{"compound": "thermal ALD of Ru on Ru(0001) using sequential pulses of Ru(acac)3, O3 and H2", "system": "doses: 10 Pa for 2 s then 100 Pa for 10 s then 100 Pa for 10 s, with 5 s purges, acac: acetylacetonate", "method": "a mean-field microkinetic model on RPBE//rev-vdW-DF2 (worse than guessing on published processes)", "remark": "this model missed its lab check; the model has no sink for the precursor's carbon, so any that stays limits growth; no growth of Ru, with solid RuO2 favoured; that may be false, as this functional puts deposition too far uphill", "net Ru growth per cycle at 100 °C [atoms/nm²]": 0.00}
{"compound": "thermal ALD of RuSi using [RuCl2(CO)3]2 followed by SiH2I2 on Ru/Si-terminated CsCl-type RuSi(110)", "system": "doses: 10 Pa for 2 s then 100 Pa for 10 s, with 5 s purges", "method": "a mean-field microkinetic model on r2SCAN+rVV10//rev-vdW-DF2 (worse than guessing on published processes)", "remark": "this model missed its lab check; growth from the precursor alone may be false; the model has no sink for the precursor's carbon, so any that stays limits growth; some by-products' volatility is assumed; no growth of RuSi, with solid SiC favoured; that may be false, as this functional puts deposition too far uphill", "net Ru growth per cycle at 100 °C [atoms/nm²]": 0.12, "net Si growth per cycle at 100 °C [atoms/nm²]": 0.18}